Simulation summary

- SnO2 (P42/mnm) doped on the Sn site at an atomic ratio Zr/(Zr+Sn) of 4.17% (1.1×10²¹ cm⁻³), periodically doped with neutral impurities, r2SCAN cell parameters from before doping, excluding SOC: HSE06 on r²SCAN geometries (remark: not checked against measurements) centroid of the Zr d resonance in the conduction band with respect to the VBM 5.79 eV, lower edge of the resonant Zr d level in the CB with respect to the VBM 5.72 eV, upper edge of the zirconium d resonance in the conduction band with respect to the valence-band maximum 5.95 eV, fractional occupation of the Zr d level in the conduction band 0.0 %, dopant (Zr) contribution to the Zr d level within the conduction band (CB) 51 %
- InGaZnO4 (R3m) with Zr on 25% of the In sites (3.1×10²¹ cm⁻³), crystal with Ga and Zn in separate layers, periodic array of neutral dopants, at the undoped r2SCAN lattice, no spin-orbit coupling: TASK on r²SCAN geometries (remark: not checked against measurements) centroid of the Zr d resonance in the conduction band with respect to the VBM 5.33 eV, lower edge of the resonant Zr d level in the CB with respect to the VBM 4.68 eV, upper edge of the zirconium d resonance in the conduction band with respect to the valence-band maximum 6.22 eV, fractional occupation of the Zr d level in the conduction band 0.0 %, dopant (Zr) contribution to the Zr d level within the conduction band (CB) 65 %
- InGaZnO4 (R3m) with Zr on 25% of the Ga sites (3.1×10²¹ cm⁻³), crystal with Ga and Zn in separate layers, periodic array of neutral dopants, at the undoped r2SCAN lattice, no spin-orbit coupling: TASK on r²SCAN geometries (remark: not checked against measurements) centroid of the Zr d resonance in the conduction band with respect to the VBM 5.71 eV, lower edge of the resonant Zr d level in the CB with respect to the VBM 5.32 eV, upper edge of the zirconium d resonance in the conduction band with respect to the valence-band maximum 6.29 eV, fractional occupation of the Zr d level in the conduction band 0.0 %, dopant (Zr) contribution to the Zr d level within the conduction band (CB) 65 %
- In2O3:Zr (Ia-3, 6.25% of In sites, [Zr] = 1.9×10²¹ cm⁻³), periodic neutral impurity centers of point group 2, first coordination shell of 6 O, pristine r2SCAN lattice vectors, non-SOC calculation: LAK on r²SCAN geometries (remark: not checked against measurements; another form is close in energy, and other methods may prefer it) centroid of the Zr d resonance in the conduction band with respect to the VBM 5.51 eV, lower edge of the resonant Zr d level in the CB with respect to the VBM 4.72 eV, upper edge of the zirconium d resonance in the conduction band with respect to the valence-band maximum 6.04 eV, fractional occupation of the Zr d level in the conduction band 0.0 %, dopant (Zr) contribution to the Zr d level within the conduction band (CB) 52 %
- InGaZnO4 (R3m) with Zr on 6.25% of the Zn sites (7.7×10²⁰ cm⁻³), crystal with Ga and Zn in separate layers, periodic array of neutral dopants, at the undoped r2SCAN lattice, no spin-orbit coupling: r2SCAN (remark: not checked against measurements) centroid of the Zr d resonance in the conduction band with respect to the VBM 4.74 eV, lower edge of the resonant Zr d level in the CB with respect to the VBM 4.53 eV, upper edge of the zirconium d resonance in the conduction band with respect to the valence-band maximum 4.89 eV, fractional occupation of the Zr d level in the conduction band 0.0 %, dopant (Zr) contribution to the Zr d level within the conduction band (CB) 58 %
- Ga-site-doped InGaZnO4 (R3m, Zr/(Zr + Ga) = 6.25 at.%, N_Zr = 7.7×10²⁰ cm⁻³), crystalline, separate Ga and Zn layers, periodic dopants (q = 0), undoped r2SCAN cell, w/o SOC: r2SCAN (remark: not checked against measurements) centroid of the Zr d resonance in the conduction band with respect to the VBM 4.86 eV, lower edge of the resonant Zr d level in the CB with respect to the VBM 4.57 eV, upper edge of the zirconium d resonance in the conduction band with respect to the valence-band maximum 5.09 eV, fractional occupation of the Zr d level in the conduction band 0.0 %, dopant (Zr) contribution to the Zr d level within the conduction band (CB) 57 %
- ZnO (P63mc) with Zr on 2.78% of the Zn sites (1.2×10²¹ cm⁻³), periodic array of neutral dopants, at the undoped r2SCAN lattice, no spin-orbit coupling: LAK on r²SCAN geometries (remark: not checked against measurements) centroid of the Zr d resonance in the conduction band with respect to the VBM 4.24 eV, lower edge of the resonant Zr d level in the CB with respect to the VBM 4.18 eV, upper edge of the zirconium d resonance in the conduction band with respect to the valence-band maximum 4.35 eV, fractional occupation of the Zr d level in the conduction band 0.0 %, dopant (Zr) contribution to the Zr d level within the conduction band (CB) 66 %